Simulation summary

r2SCAN+rVV10 + harmonic transition-state theory on rescaled r2SCAN geometries and vibrations run on hexagonal pentatitanium trisilicide (Ti₅Si₃) (No. 193), migration of the He interstitial, ∥ [001], fastest axis (remark: not checked against measurements) finished: common logarithm of the diffusion constant in m² s⁻¹ at 100 °C = -9.8, common logarithm of the diffusion constant in m² s⁻¹ at 400 °C = -7.5, common logarithm of the diffusion constant in m² s⁻¹ at 800 °C = -6.4, diffusion E_a (local Arrhenius slope, 400 °C) = 0.39 eV, log10 D_0 (D_0 in m²/s, T = 400 °C) = -4.6
r2SCAN+rVV10 run on Si0.5Ge0.5(100)-(2×1), with one Cl on each dimer atom, etch step (*Si)GeCl3 → *SiCl + GeCl2(g) (GeCl2 leaving; once the site has reacted with 2 HCl), at the Ge that starts bonded to Cl at 2.15, Cl at 2.15, Cl at 2.15 and Si at 2.43 Å, whose 2.15 Å bond breaks, whose 2.43 Å bond breaks, 1.22 nm² cell (remark: includes the strain of a crowded layer; may include the relief of strain in an etched pit; one random arrangement of the alloy) finished: ΔE_ZPE to the separated products = -0.04 eV
r2SCAN on HSE06 geometries run on o-hafnium(IV) oxide (No. 29), La-for-Hf substitution (LaHf), charge +1, spin 1, about C1 symmetry, nucleus: O with 1 O at 2.08 Å, 2 Hf at 2.10 to 2.11 Å and 1 La at 2.31 Å, 5.23 Å from the atom with the most spin (remark: a lower, rearranged state exists; the defect's images may have set the spin's place; the electron may be partly the host's own) finished: nuclear quadrupole coupling constant of ¹⁷O = -8.02 MHz, Voronoi atomic spin population ρ = 0.492 electrons
r2SCAN run on cubic scandium sesquioxide (No. 206), Al–vacancy complex (AlSc–VO), charge +2, on the Sc site with 6 O at 2.08 to 2.16 Å, atom: Sc with 5 O at 1.97 to 2.10 Å, 2.3 Å from the defect finished: net Bader charge on Sc in the ground state = 2.03 e, Bader charge difference Δq of Sc (defective minus pristine crystal) = -0.05 e
RPBE ΔSCF on r2SCAN+rVV10 geometries run on clean Cu(100), surface Cu atom (bonded to 8 Cu, and to B and Cl of the adsorbate; 0.1 Å above the adsorbate-free surface's top heavy atom; one of 2 alike) beside intact adsorbed BCl3, surface coverage 0.99 nm⁻² (remark: its lab check passed, but had no case like this) finished: Cu 2p3/2 core-level binding energy (CLBE, Fermi-level reference, aligned to one measured peak) = 932.77 eV, Cu 2p3/2 binding energy shift relative to the substrate peak = -0.04 eV
r2SCAN+rVV10 run on zinc telluride (ZnTe), Pt-for-Zn substitution (PtZn) finished: net atomic charge of Pt from Bader analysis, defect charge state -1 = -0.47 e, net atomic charge of Pt from Bader analysis, defect charge state -2 = -0.64 e
RPBE//r2SCAN+rVV10 run on initially bare Ta(110), after adsorbing 6.5 Cl per nm², 0.92 nm² cell (remark: r2SCAN+rVV10 missed its lab check on level shifts) finished: work function (WF) = 3.91 eV, ΔWF vs. unmodified surface = -0.72 eV
DD-PBE0 run on O₂ as a molecular interstitial in an amorphous oxide with cation composition Ga:Zn = 2:1, void-adjacent site whose q = 0 configuration is triplet O₂ with neither O metal-bound (remark: a learned potential made the glass; not checked against measurements, and a related check on crystals missed; one site in one model) finished: correlation energy U including structural relaxation = -0.32 eV